Simulation summary

At the r2SCAN level, GaB in P-1 shows a density of 4.93 g/cm³, an energy above competing phases of 71 meV/atom, a cohesive energy of 4.44 eV/atom and a states at Fermi level of 0.14 per eV per atom.

At the HSE06 level, MnS in I4/m shows a formation energy of -1.14 eV/atom. In experiments on MnS (Fm-3m), the formation enthalpy is -207.1 kJ/mol (298 K, HF solution calorimetry).

At the r2SCAN level, the HfMnSi(101) surface in Pnma shows a surface energy of 2.37 J/m2.

At the HSE06 level, ordered Ga0.75Al0.25N in Pmn21 shows a calculated band gap of 3.82 eV. Experimentally, Ga0.75Al0.25N (alloy, amorphous) has an optical gap of 4.1 eV (film, from transmission cutoff near 300 nm, UV-visible transmission).

At the r2SCAN level, LiCaCuS2 in P3m1 shows a volume of 17.5 Å³/atom.

According to r2SCANh, In2Se3 in Cc has a net magnetic moment of 0.00 μB/atom.

According to r2SCAN, CrGe4 in P-3m1 has a net magnetic moment of 0.00 μB/atom.

According to r2SCAN, CuVN2 in I-42d has a density of 5.45 g/cm³, a cohesive energy of 5.09 eV/atom and a states at Fermi level of 0.033 per eV per atom.

According to r2SCAN, MoCo in P21/m has a shear modulus of 98 GPa and a Young's modulus of 257 GPa.

At the r2SCAN+rVV10 level, La4AsO2 in P3m1 shows a formation energy of -2.19 eV/atom.

At the r2SCAN level, HoCu2O4 in C2/c (remark: 4f moments left out) shows a largest atomic moment of 0.57 μB, a magnetisation of 0.00 T and a lead of parallel spins over the best other order of -4 meV per magnetic atom.

According to r2SCAN+D4, the chalcopyrite ZnGeSb2(100) surface in I-42d has a surface energy of 0.68 J/m2.